Crystal & Symmetry & System & Functional & Remark & Result \\
\hline
C$_{21}$Hf$_7$MoNb$_{13}$W$_7$ & #146 & - & GGA-PBEsol & - & density of states within about 0.4 eV of the Fermi level 0.345 states/eV per atom \\
K2NiF4-type C2S & #139 & Lu on the Ca site (LuCa), sublattice concentration 1/10 & r²SCAN & - & lattice constant a 3.551 Å; lattice constant c 11.68 Å; mean distance from the doped site to its 9 nearest neighbours 2.422 Å; change in volume per atom -0.496 % \\
Ge$_2$InPd$_7$ & #139 & - & GGA-PBEsol & - & volume 16 Å³ per atom \\
YCu6Ge2 & P4/mmm & Pb substituting for Ge, 1 in 8 & SOGGA11 & - & density of states within about 0.4 eV of the Fermi level 0.334 states/eV per atom \\
ScSe$_8$Zr$_4$ & #166 & neutral Zr vacancy (VZr) (site 1 of 2), 26 atoms per supercell & HSE & - & density of states within about 0.4 eV of the Fermi level 0.170 states/eV per atom \\
YbAuSb & P63mc & (10-10) surface, 4.0 Å film & GGA-PBEsol & - & work function 4.0 eV \\
RuPdAs & F-43m & - & HSE & - & density of states within about 0.2 eV of the Fermi level 0.359 states/eV per atom; mean Fermi velocity 7.979 10⁵ m/s \\
dibarium germanate & #11 & - & DD-r²SCANH & - & calculated widest gap near the Fermi level 7.151 eV; calculated gap between filled and empty levels 7.151 eV \\
Pd$_{12}$Ti$_3$Y & #123 & - & r²SCAN & - & density of states within about 0.4 eV of the Fermi level 0.212 states/eV per atom \\
Pt2NiCuAl6 & Cm & Zn substituting for Pt (next to 8 Al, 2 Cu and 1 Pt), 1 in 6 & MS-PBEl & doubtful: it includes the strain energy of another functional's geometry & substitution energy 2.9 eV \\
Al$_2$CoCu$_3$Ti$_2$ & #6 & neutral Ti vacancy (VTi) (next to 4 Al, 6 Cu and 4 Ti), 32 atoms per supercell & PBEsol+DMFT & - & largest lasting moment of a d shell in the paramagnet 0.319 μB; largest instantaneous moment of a d shell 1.695 μB \\
CrGaTa$_6$ & #200 & - & r²SCAN & - & volume 17 Å³ per atom \\
GaGe$_4$Ni$_2$Sc$_4$ & #12 & - & GGA-PBEsol & - & bulk modulus 113 GPa \\
PSr$_2$ & #227 & - & r²SCAN & - & volume 42 Å³ per atom \\
δ-Al$_3$FeSi$_2$ & #60 & Ni on the Fe site (NiFe), sublattice concentration 1/4 & DFT-LDA & - & density of states within about 0.4 eV of the Fermi level 0.236 states/eV per atom \\
Se$_4$TaW & #187 & - & GGA-PBEsol & - & density of states within about 0.4 eV of the Fermi level 0.379 states/eV per atom \\